* fluorine interstitial in low-density a-InGaZnO$_4$ with a density of 5.53 g cm⁻³, at a site where it rests at charge -1 as a fluoride ion, with F bonded to Zn at 2.01 Å, In at 2.06 Å, Fermi level at the conduction band minimum, against ½F2: HISS (remark: a learned potential made the glass; not checked against measurements; one site in one model) E$_{form}$, charge state -1 -4.53 eV
* CF$_3$C(O)CCO adsorbed on the Ir(211) surface: r2SCAN+rVV10//rev-vdW-DF2 (remark: the same calculation in rev-vdW-DF2 missed its lab check) ΔE$_f$ [H$_2$O(g)/CH$_4$(g)/HF(g)/H$_2$(g) reference] 6.55 eV